## GaN (wurtzite), Mg content 33.3% and Nb content 16.7% of cation sites, stress-free, one quasi-random Ga24Mg16Nb8N48 cell
r²SCAN+rVV10 results
remark: not checked against measurements
longitudinal bulk acoustic wave velocity along the c axis, open circuit: 6.80 km/s

## Si(111) surface with all other surface sites capped by H, reaction Ge2H6(g) → Ge2H5* + H* (dissociative adsorption) at two neighbouring top atoms (bare Si and bare Si), 1.15 nm² cell
transition-state theory on HSE06-D3(BJ)//r²SCAN+rVV10 results
remark: r2SCAN+rVV10 missed its lab check on barriers
decadic logarithm of the rate per available site in 1/s, from the gas phase over the barrier, at 1 Torr and 400 °C: 4.3
decadic logarithm of the rate per available site in 1/s, from the gas phase over the barrier, at 1 Torr and 600 °C: 3.7
decadic logarithm of the rate per available site in 1/s, from the gas phase over the barrier, at 1 Torr and 800 °C: 3.4
decadic logarithm of the rate per available site in 1/s, from the gas phase over the barrier, at 1 Torr and 1000 °C: 3.2
log10 of the surface reaction rate constant in s⁻¹, starting from the adsorbed state, at 400 °C: 11.4
log10 of the surface reaction rate constant in s⁻¹, starting from the adsorbed state, at 600 °C: 11.6

## the gas-phase dissociative electron attachment e⁻ + SiHBr → SiBr⁻ + H
PBE0-D3(BJ)//ωB97X-D3(BJ) results
remark: not checked against measurements
thermochemical reaction threshold ΔE(0 K): 1.50 eV

## a-In–Ga–Zn–O with cation ratio In:Ga:Zn = 2:1:1, In atom (bonded to 5 O; 2.84 Å from the defect) at interstitial H (charge +1; as a hydroxyl; nearest metals Zn at 2.4 Å, In at 2.6 Å, Zn at 2.6 Å, Ga at 2.7 Å and In at 2.8 Å)
r²SCAN results
remark: such values missed their lab check, which had only other elements; a learned potential made the glass; includes a lasting rearrangement of the glass
C_Q(¹¹⁵In): -102 MHz
quadrupolar asymmetry: 0.63

## cyclo[CH(SiH2)CHCHCHCH]* → cyclo[CH(SiH)CHCHCHCH]* + H* on the Si-terminated (110) surface of Mo3Si
rev-vdW-DF2 results
Si–H distance in the transition state, breaking bond: 2.29 Å
absolute value of the transition-state imaginary frequency, frozen slab: 441 cm^-1
net adsorbate charge at the transition state from Bader analysis: -0.31 e
zero-point energy contribution to the forward activation barrier: -0.04 eV

## the gas-phase reaction Nb(NEtMe)5 → Nb(NHMe)(NEtMe)4 + C2H4
transition-state theory on ωB97M(2)//PBE0-D3(BJ) results
remark: not checked against measurements
log10 of the high-pressure-limit rate constant in s⁻¹ at 200 °C: -18.7
log10 of the high-pressure-limit rate constant in s⁻¹ at 300 °C: -13.1
log10 of the high-pressure-limit rate constant in s⁻¹ at 400 °C: -9.0

## Hf substitutional at the W site of freestanding single-layer 2H-WS2
dielectric-dependent range-separated hybrid r²SCAN results
remark: such values missed their lab check
acceptor ionization energy (0/-): 1.15 eV
(0/-) defect level below the bottom of the conduction band: 1.77 eV
ε(0/-1) − E_vac: -5.28 eV
(-/2-) defect level above the top of the valence band: 2.19 eV
(-/2-) defect level below the bottom of the conduction band: 0.74 eV
ε(-1/-2) − E_vac: -4.24 eV

## Si0.5Ge0.5(100)-(2×1), with one H on each dimer atom, reaction Ge-H* + aniline → Ge-NHPh* + H2, 1.22 nm² cell
HSE06-D3(BJ)//r²SCAN+rVV10 results
remark: not checked against measurements; one random arrangement of the alloy
ΔE_rxn (separated reactants → separated products): -0.08 eV